Simulation summary

r²SCAN predicts that TaRh8 (space group I4/mmm) has a nearest-neighbour Rh–Rh distance of 2.68 Å and a shortest Ta–Rh distance of 2.69 Å.
r²SCAN gives Ca₄SnAs (space group P4/mmm, No. 123) a shortest Ca–As distance of 3.10 Å and a shortest Ca–Sn distance of 3.18 Å.